First-principles data

According to r2SCAN+rVV10, Cs2AuF (space group Pnma) has an avg. Bader charge (Cs) of 0.83 e, an avg. Bader charge (Au) of -0.77 e and an avg. Bader charge (F) of -0.88 e.
At the r²SCAN level, CuGe₄Ir₃Sr₂ (space group P-4m2) shows an avg. Bader charge (Sr) of 1.40 e, an avg. Bader charge (Ir) of -1.15 e, an avg. Bader charge (Cu) of -0.01 e and an avg. Bader charge (Ge) of 0.17 e.